When intermetallic Sc4Ru3Sn (space group R-3m) is calculated with r2SCAN, the elastic modulus c11 is 197 GPa, the elastic modulus c12 is 112 GPa, the elastic modulus c13 is 89.7 GPa, the elastic modulus c33 is 209 GPa, the elastic modulus c44 is 57.9 GPa and the elastic modulus c14 is -11.4 GPa. When ScZr2Ni (space group Cmcm) is calculated with r2SCAN, the elastic modulus c44 is 34.4 GPa, the elastic modulus c55 is 40.3 GPa and the elastic modulus c66 is 43.9 GPa. We ran r2SCAN on Sc2Mn4Al3C3 (space group C2/c) and found that its elastic modulus c11 is 254 GPa, its elastic modulus c12 is 36.7 GPa, its elastic modulus c13 is 44.5 GPa, its elastic modulus c22 is 274 GPa, its elastic modulus c23 is 47.0 GPa and its elastic modulus c33 is 250 GPa. We ran r2SCAN on Sc3AsTe2 (space group C2/c) and found that its elastic modulus c44 is 55.5 GPa, its elastic modulus c55 is 54.8 GPa, its elastic modulus c66 is 41.7 GPa, its elastic modulus c15 is -12.1 GPa, its elastic modulus c25 is 17.5 GPa and its elastic modulus c35 is 2.4 GPa. We ran r2SCAN on intermetallic La2Cu3Al5 (space group Ibam) and found that its elastic modulus c44 is 67.5 GPa, its elastic modulus c55 is 64.4 GPa and its elastic modulus c66 is 58.9 GPa. We ran r2SCAN on the yttrium gallium sulfide Y3GaS2 (space group Immm) and found that its elastic modulus c44 is 41.8 GPa, its elastic modulus c55 is 86.6 GPa and its elastic modulus c66 is 39.3 GPa. We ran r2SCAN on the potassium lanthanum palladium oxide KLaPdO3 (space group C2/m) and found that its elastic modulus c11 is 198 GPa, its elastic modulus c12 is 62.4 GPa, its elastic modulus c13 is 39.0 GPa, its elastic modulus c22 is 250 GPa, its elastic modulus c23 is 35.0 GPa and its elastic modulus c33 is 80.9 GPa. We ran r2SCAN+rVV10 on C2H2N8O3Pb (space group C2/c) and found that its elastic modulus c44 is 9.3 GPa, its elastic modulus c55 is 48.8 GPa, its elastic modulus c66 is 13.4 GPa, its elastic modulus c15 is 0.5 GPa, its elastic modulus c25 is 5.0 GPa and its elastic modulus c35 is -2.0 GPa.